Within RPBE//rev-vdW-DF2, the surface reaction CH2C(CH2)CO_ads → CH2CCH2_ads + CO_ads over Ru(0001) (remark: not checked against measurements) is found to have a reaction energy (each species adsorbed separately) of -0.76 eV. Sb on As's site at the antiphase boundary on (110) in InAs (F-43m) (after sliding sideways from the ideal structure, charge 0) was studied in HSE06 on r2SCAN geometries (remark: not checked against measurements; the reference site may not be converged), where its segregation energy (on the site nearest the fault plane, negative if bound) equals -0.183 eV. Ta in place of Nb at the 180° domain wall on (11-20) in R3c LiNbO3 (the Y wall, charge 0, defect at (0.5, 0.5, 0.5) of the non-polar parent's rhombohedral cell, one defect per 82 Å² of wall) was studied in r2SCAN on r2SCAN+rVV10 geometries (remark: not checked against measurements), where its barrier for the wall to step through the defect (easier direction) equals 0.172 eV, its barrier for the wall to step through the defect (harder direction) equals 0.173 eV, its highest overall climb for the wall to pass the defect (easier direction) equals 0.260 eV, its highest overall climb for the wall to pass the defect (harder direction) equals 0.260 eV and its barrier for the same area of wall without the defect equals 0.214 eV. Within PBE0-D3(BJ)//ωB97X-D3(BJ), the gas-phase dissociative ionization e⁻ + SnMe3(OH) → SnMe3 + OH⁺ + 2 e⁻ (remark: not checked against measurements) is found to have a thermochemical threshold energy at 0 K of 16.90 eV. Within r2SCAN-D4//ωB97X-D3(BJ), the gas-phase DEA reaction SiClBr + e⁻ → SiCl + Br⁻ (remark: not checked against measurements) is found to have a thermochemical threshold energy at 0 K of 0.45 eV. Within r2SCAN+rVV10, an m-Hf0.5Zr0.5O2 (-101) slab in vacuum (P21/c, 6 cation layers) (alternating Hf/Zr atomic layers, clean surfaces) (remark: this method missed its lab check) is found to have a change from the bulk in the spacing between cation layers 1 and 2 (counted from the surface, mean of both faces) of -12.4 %, a change from the bulk in the spacing between cation layers 2 and 3 (counted from the surface, mean of both faces) of -8.1 % and a change from the bulk in the spacing between cation layers 3 and 4 (counted from the surface, mean of both faces) of 3.5 %. Within r2SCAN+rVV10, a 2-atom Mo cluster on bare Si0.5Ge0.5(100), with buckled dimers (p(2×2)) (most stable structure that is 3D or stands on the surface) (remark: may include a change of the surface itself; an atom lies within the surface) is found to have a shortest Mo-Mo distance within the cluster of 2.15 Å, a shortest distance to a surface Si atom of 2.60 Å, a net Bader charge on the cluster of 0.91 e, a net Hirshfeld spin moment on the cluster of 1.3 μB and an adhesion energy against the free cluster frozen in this shape (positive if bound) of 5.15 eV. Within optB88-vdW//rev-vdW-DF2, a layer of Cl adatoms on the Si-terminated C49-TiSi2(021) surface (a < c < b setting) (simulation cell of 1.36 nm² in the surface plane) (remark: not checked against measurements; the surface itself rearranges; may be far too high, as forms that rebuild the surface were set aside) is found to have a mean formation energy per adsorbate (12.5 per nm², against Cl2(g)) of -1.72 eV. Within optB86b-vdW, AA-stacked bilayer 1T-HfS2 (sites labeled bottom to top, uppercase for anions and lowercase for cations) (remark: not checked against measurements) is found to have a valence band maximum relative to the vacuum above of -6.454 eV and a conduction band minimum relative to the vacuum above of -5.345 eV. The tin-vacancy pair (SnHf–VO) in monoclinic HfO2 (#14) (charge +1, spin 1/2, on the O site with 3 Hf at a mean 2.08 Å, about C1 symmetry, nucleus: O with 3 Hf at 2.12 to 2.23 Å and 1 Sn at 2.27 Å, 2.27 Å from the atom with the most spin) was studied in r2SCAN on HSE06 geometries (remark: this charge is never the stable one), where its quadrupole coupling eQVzz/h of ¹⁷O equals -1.99 MHz and its net spin on the atom (in its Voronoi cell) equals 0.053 electrons. Within transition-state theory on r2SCAN+rVV10, the reaction [C4H9S]* + W(CO)6 → [C4H9S]W(CO)5* + CO at a full inhibitor layer of butanethiol (bound by BuSH → C4H9S* + ½ H2; 5.6 per nm²) on clean TiN(100) (1.78 nm² periodic slab, gas held at 10 Pa) (remark: not checked against measurements; from a constrained structure, not a true saddle; the reference layer relaxed to a lower form; with estimated vibrations) is found to have a log10 of the reaction probability per collision (250 °C) of -51.7. Within scalar-relativistic CCSD(T), an isolated neutral Cd–Ir atom pair (pair energy minus the sum of the isolated-atom energies, lowest state found) (remark: not checked against measurements; lacks spin-orbit coupling, which matters here) is found to have an interaction energy (1.1 Å apart) of 182.9 eV, an interaction energy (1.2 Å apart) of 119.0 eV, an interaction energy (1.3 Å apart) of 77.51 eV, an interaction energy (1.4 Å apart) of 50.47 eV, an interaction energy (1.5 Å apart) of 32.96 eV and an interaction energy (1.6 Å apart) of 21.69 eV.